{"formula": "Zn2HfSiO6", "sg": "R3", "xc": "DFT (PBEsol)", "remark": "doubtful: two programs disagree under PBEsol", "hole eff. mass (directional harmonic avg.) [m0]": 2.883}
{"formula": "ScCoRhSn", "sg": "Pmmm", "xc": "PBEsol+DMFT", "remark": "doubtful: the result may owe much to the strain of another method's geometry", "quasiparticle mass enhancement": 1.642}
{"formula": "monoclinic Br₃CsPd", "sg": "C2/m", "xc": "PET-OMat-S (machine-learned potential)", "shear modulus (VRH average) [GPa]": 2.50, "polycrystalline Young's modulus (Hill) [GPa]": 6.62, "ν (Hill average)": 0.327, "aggregate compressional wave velocity VP [km s⁻¹]": 1.575, "vt (polycrystal) [km s⁻¹]": 0.799, "θD^el [K]": 77.51}
{"formula": "CaGe3S4", "sg": "Pm", "case": "neutral H interstitial, 32-atom cell", "xc": "DFT-LDA", "computed occupied-unoccupied gap [eV]": 0.000}
{"formula": "C-type O₃Y₂", "case": "W substituting for Y (W_{Y}) (site 2 of 2), on 1 of 16 sublattice sites", "xc": "r2SCAN meta-GGA", "computed max. energy gap near EF [eV]": 3.155, "computed occupied-unoccupied gap [eV]": 1.102, "experiment": "undoped O3Y2 (cubic, Ia-3): band gap = 5.6 eV"}
{"formula": "(001) orthorhombic AgPd₄ surface", "sg": "Immm", "case": "slab thickness = 20.8 Å", "xc": "HISS", "density of electronic states g(E) within roughly 0.2 eV on either side of the Fermi level [states/eV per atom]": 0.819}
{"formula": "tetragonal Cu₂Si₄TiZr", "sg": "P4mm", "case": "neutral Si self-interstitial (Siᵢ), relative to the pure elements, supercell of 32 atoms", "xc": "r2SCAN+rVV10+SOC", "remark": "doubtful: it includes the strain energy of another functional's geometry", "formation energy [eV]": 0.92}
{"formula": "ScFeCo2Sb2", "sg": "Pmn21", "xc": "DFT-LDA", "magnetic moment per atom [μB/atom]": 0.50}
{"formula": "chalcopyrite AgInS₂", "sg": "I-42d", "xc": "r2SCAN meta-GGA", "density [g/cm³]": 4.842, "nearest-neighbor distance averaged over all atoms [Å]": 2.500, "lattice parameter along the a axis [Å]": 5.892, "lattice constant c [Å]": 11.33, "mean separation ⟨d⟩ between sulfur and its 4 closest neighbors [Å]": 2.520, "experiment": "density = 4.97 g/cm³ (chalcopyrite), a = 5.828, c = 11.19 Å (chalcopyrite, 298 K, low-temperature form)"}
{"formula": "trigonal As₃Ge₃La₁₀", "sg": "P31m", "case": "neutral H interstitial defect (Hᵢ), periodic cell with 48 atoms", "xc": "r2SCAN meta-GGA", "density of electronic states g(E) within roughly 0.4 eV on either side of the Fermi level [states/eV per atom]": 0.871}
{"formula": "hexagonal AuIn", "sg": "P6₃/mmc", "xc": "HSE03", "density of electronic states g(E) within roughly 0.4 eV on either side of the Fermi level [states/eV per atom]": 0.371}
{"formula": "Al₅Co₃Ni₂", "case": "(101) slab, film thickness ~11 Å, {510}-oriented with respect to the parent cubic axes, In in place of the outermost Al", "xc": "r2SCAN meta-GGA", "magnetic moment per atom [μB/atom]": 0.26}
{"formula": "hcp Ag", "sg": "P6₃/mmc", "case": "Sn at a substitutional site (Sn_{Ag}), on 1 of 36 sublattice sites", "xc": "r2SCAN+rVV10", "remark": "doubtful", "density of electronic states g(E) within roughly 0.4 eV on either side of the Fermi level [states/eV per atom]": 0.251}
{"formula": "tetragonal AlTi₅Zn₂", "sg": "I4/mmm", "xc": "HSE06 hybrid DFT", "density of electronic states g(E) within roughly 0.4 eV on either side of the Fermi level [states/eV per atom]": 0.688}
{"formula": "trigonal AlAs₄Ga₅P₂", "sg": "P3m1", "case": "neutral P self-interstitial (Pᵢ), relative to the pure elements, supercell of 36 atoms", "xc": "DFT (PBEsol)", "formation energy [eV]": 2.38}
{"formula": "RuIrCo3", "sg": "Imm2", "case": "(010) surface, 5.3 Å film", "xc": "DFT (PBEsol)", "E_vac − EF [eV]": 5.10}
{"formula": "Pt4Cu3Al3", "sg": "P3m1", "case": "neutral Pt vacancy (next to 5 Al, 3 Cu and 3 Pt), 30-atom cell", "xc": "HLE17", "density of electronic states g(E) within roughly 0.4 eV on either side of the Fermi level [states/eV per atom]": 0.332}
{"formula": "monoclinic Ga₅InSb₆", "sg": "P2", "case": "Sn substituting for Ga (Sn_{Ga}) (site 2 of 3), on 1 of 10 sublattice sites", "xc": "DFT-LDA", "remark": "doubtful: it includes the strain energy of another functional's geometry", "substitution energy E_sub [eV]": 0.78}
{"formula": "(10-10) hexagonal Al₃Cu₂PtZr₃ surface", "sg": "P-62m", "case": "slab thickness = 5.7 Å", "xc": "DFT (PBEsol)", "E_vac − EF [eV]": 3.42}
{"formula": "hexagonal Cr₃Ta₄", "sg": "P6/mmm", "xc": "rVV10", "density of electronic states g(E) within roughly 0.4 eV on either side of the Fermi level [states/eV per atom]": 0.860}
{"formula": "trigonal Hf₃S₄Te₂", "sg": "P-3m1", "case": "neutral H interstitial defect (Hᵢ), relative to the pure elements, supercell of 36 atoms", "xc": "N12", "remark": "doubtful: it includes the strain energy of another functional's geometry", "formation energy [eV]": 0.91}
{"formula": "(001) monoclinic Hf₂N₄Sc₃ surface", "sg": "C2/m", "case": "slab thickness = 13.4 Å", "xc": "HSE06 hybrid DFT", "density of electronic states g(E) within roughly 0.2 eV on either side of the Fermi level [states/eV per atom]": 0.374}
{"formula": "BiFrZn", "case": "(11-20) slab, around 9 Å in thickness", "xc": "r2SCAN meta-GGA", "conduction band minimum below the vacuum level [eV]": 2.49}
{"formula": "IrRhPd", "sg": "P-3m1", "case": "(10-10) surface, 7.0 Å film", "xc": "r2SCAN meta-GGA", "density of electronic states g(E) within roughly 0.2 eV on either side of the Fermi level [states/eV per atom]": 1.407}